Calculated properties

Crystal & Symmetry & Case & Functional & Density of states within about 0.2 eV of the Fermi energy [states/eV per atom] & E_strain [meV atom⁻¹] & Mean biaxial stress (tension positive) [GPa] \\
\hline
GaV2C & P63/mmc & +1.5% biaxial strain in the (0001) plane & r2SCAN+SOC & 0.562 & 5.170 & 4.726 \\